1. C₃N₃V₂Zr₄ (P3m1, no. 156), v(N)× defect (next to 6 V), 36-atom cell, from the pure elements: r²SCAN defect formation energy 1.13 eV
2. Ge₂Sn₂Sr (P-3m1, no. 164): GGA-PBEsol theoretical band gap 0.00 eV
3. Ba3In3Ga2 (P63/mmc), neutral Ba vacancy (18-fold site), 32-atom cell: r2SCAN+SOC D(E) averaged from about 0.4 eV below to about 0.4 eV above EF 0.525 states/eV per atom
4. InGa4AlSb6 (Cm): MS0 electron band mass 0.03 mₑ
5. Co2Pd2Ni (R3m), (11-20) surface, 5.2 Å film: HSE12s (remark: doubtful: the run may have ended in a false, metastable or unconverged electronic or spin state) net magnetic moment μ 1.12 μB per atom
6. CSb₂Ti₄, (001)-oriented film, about 14 Å thick (on the ordered crystal's own axes), with V for the outermost Ti: GGA-PBEsol mean distance to the closest neighbouring atom 2.257 Å, thickness between the outermost atoms 11.35 Å, first-neighbor distance from a substitutional site to the film's host atoms 1.948 Å
7. Al₄O₁₁Y₄ (Pm, no. 6), Ca(Y) defect (site 1 of 4), 1 in 8: GGA-PBEsol (remark: doubtful) total spin magnetic moment of the cell 0.996 μ_B
8. MgCuAs, (11-20) film, about 8 Å thick (on the ordered crystal's own axes), with Zn for the outermost Mg: GGA-PBEsol conduction band minimum below the vacuum level 4.51 eV
9. CaTiO3 (Imma), P substituting for O (4-fold site), 1 in 24: GGA-PBEsol total spin magnetic moment of the cell 1 μ_B, largest on-site spin moment 0.377 μ_B
10. MoTa₅W₆(0 0 1) slab (Immm, no. 71), 20.3 Å film: SevenNet-0 (machine-learned potential) γ_surf 3.15 J/m²
11. Y3Si4 (Cmcm), Ge substituting for Si (next to 2 Si), 1 in 16: r²SCAN D(E) averaged from about 0.4 eV below to about 0.4 eV above EF 0.336 states/eV per atom
12. CdSiP2 (I-42d), (110) surface, 6.0 Å film: r2SCAN+D4 theoretical smallest direct gap 0.841 eV [measured: bulk CdSiP2 (I-42d): smallest direct gap = 2.71 eV (300 K, reflectance spectra)]
13. inverse perovskite OSnSr₃, Ca(Sr) defect, 1 in 24: r²SCAN a 5.135 Å, average nearest-neighbor distance at the 2-coordinate dopant site 2.458 Å, lattice volume change on a per-atom basis -0.743 %
14. NiSi2 (Fm-3m), Cd substituting for Si, 1 in 32: r²SCAN (remark: doubtful) D(E) averaged from about 0.4 eV below to about 0.4 eV above EF 0.271 states/eV per atom
15. CSi₅ (Cm, no. 8), Al(Si) defect (site 3 of 10), 1 in 30: GGA-PBEsol D(E) averaged from about 0.4 eV below to about 0.4 eV above EF 0.100 states/eV per atom
16. CoAu2CuSn4 (P3m1), neutral Sn vacancy (next to 3 Au and 3 Cu), 32-atom cell, from the pure elements: GGA-PBEsol defect formation energy 1.63 eV
17. AgCuZn₂ (I-4m2, no. 119): HISS D(E) averaged from about 0.4 eV below to about 0.4 eV above EF 0.179 states/eV per atom
18. Ag₃Au₄Pd, (100)-oriented film, about 10 Å thick ({110} on the underlying tetragonal axes): HISS D(E) averaged from about 0.2 eV below to about 0.2 eV above EF 0.180 states/eV per atom
19. AlC₂Ta₂Ti (P6₃/mmc, no. 194), V(Ta)× defect, 48-atom cell, from the pure elements: GGA-PBEsol defect formation energy 4.66 eV
20. InAl2Se3 (C2/m): SevenNet-0+D3(BJ) (machine-learned potential) Voigt–Reuss–Hill shear modulus 10.91 GPa, VRH Young's modulus 28.68 GPa, maximum zone-centre phonon frequency ω_max of the modelled cell 409.5 cm^-1, ν_VRH 0.314
21. InMg₂PtSr (I4mm, no. 107): WC D(E) averaged from about 0.4 eV below to about 0.4 eV above EF 0.526 states/eV per atom
22. GaAl3BAs5 (Imm2), (100) surface, 7.7 Å film: rMS-RPBEl conduction band minimum below the vacuum level 4.26 eV
23. CdPb₂S₃ (Immm, no. 71), V(Cd)× defect, 30-atom cell: HSE theoretical largest Eg near the Fermi energy 1.191 eV, theoretical ε(lowest unoccupied) − ε(highest occupied) 0.000 eV
24. AlBaPd₂ (Pmmn, no. 59): r²SCAN volume 23.9 Å^3/atom
25. NbCu2 (P6/mmm): PET-MAD-S 1.6 (machine-learned potential) stiffness matrix element C44 40.81 GPa, ν_VRH 0.314, longitudinal sound speed in the polycrystalline material 5.088 km/s, aggregate shear-wave velocity VS 2.648 km/s, θD from the mean sound velocity 369.6 K
26. CoP₂Ru(0 0 1) slab (P2₁/m, no. 11), 5.8 Å film: HSE theoretical band gap 0.00 eV
27. BaCl₆InLi (P312, no. 149): PET-MAD-S 1.6 (machine-learned potential) K0 28 GPa
28. AgSr₄ (Pm-3m, no. 221): r²SCAN D(E) averaged from about 0.4 eV below to about 0.4 eV above EF 1.014 states/eV per atom
29. SbSi₂Te₃Y₆ (P-1, no. 2), Ge(Si) defect, 1 in 6: PET-OMAD-S (machine-learned potential) substitutional energy -0.38 eV
30. Pb2CdSn2S5 (R-3m), (11-20) surface, 4.1 Å film: HSE theoretical smallest direct gap 2.364 eV
31. Al₂GaLa₅ (I4/mcm, no. 140), V(Al)× defect, 32-atom cell: HSE D(E) averaged from about 0.4 eV below to about 0.4 eV above EF 0.852 states/eV per atom
32. Fe4OF7 (Imm2): GGA-PBEsol largest on-site spin moment 3.596 μ_B